Si–Ge bond breaking mediated by two HF in the SiGe model compound SiH2(GeH3)-GeH3 in water, 3 extra explicit H2O, [preassociated etchant] = 1 M, direct route, no adduct
functional: ωB97M-V/C-PCM//B3LYP-D4
remark: this method missed its lab check; the change with temperature is unreliable; ωB97M-V's barriers for Ge and SiGe are far above those from measured etch rates
base-10 logarithm of the per-bond Eyring rate in s⁻¹ at 80 °C and a pre-associated etchant concentration of 1 mol L⁻¹: -6.6